First-principles data

GGA-PBEsol gives NbSiC₂ [No. 186] (under an applied pressure of 20 GPa) a unit-cell parameter a of 3.118 Å, a c-axis lattice parameter of 10.63 Å, a ρ_calc of 5.381 g/cm3, an average nearest-neighbor distance of 1.897 Å, a shortest Nb nearest-neighbour distance of 1.994 Å and a longest Nb–X distance (X = first-shell neighbor) of 2.122 Å.
r²SCAN gives Ga₆P₂As₃Sb [No. 8] a unit-cell parameter a of 14.89 Å, a lattice parameter b of 3.998 Å, a c-axis lattice parameter of 9.566 Å, a ρ_calc of 5.014 g/cm3, an average nearest-neighbor distance of 2.419 Å and a conventional-cell β of 105.9 deg.
PBE+U gives GdCdZn₁₀ [No. 74] a unit-cell parameter a of 10.66 Å, a lattice parameter b of 10.79 Å and a c-axis lattice parameter of 7.015 Å.
GGA-PBE predicts that Ru₅Co [No. 164] (-1.5% (0001) biaxial strain) has a unit-cell parameter a of 2.663 Å, a c-axis lattice parameter of 25.47 Å, a ρ_calc of 11.98 g/cm3, an average nearest-neighbor distance of 2.607 Å, a shortest Co nearest-neighbour distance of 2.565 Å and a longest Co–X distance (X = first-shell neighbor) of 2.663 Å.